DFT results

crystal; space group; theory; hole mass (harmonic mean over directions) [m_e]
ZnIn2SnO6; R3, rhombohedral; r2SCAN+rVV10; 2.021